DFT results

Q: What does PBEsol on HSE06 geometries give for N in an interstitial position (N_i) in 4H-silicon carbide (4H polytype, charge 0, spin 1/2, about Cs symmetry, nucleus: C with 4 Si at 1.84 to 1.89 Å, 3.83 Å from the atom with the most spin)?
A: The isotropic ¹³C hyperfine coupling a is 14.8 MHz, the axial ¹³C hyperfine coupling b (A∥ = a + 2b) is 1.98 MHz and the net spin on the atom (in its Voronoi cell) is 0.019 electrons.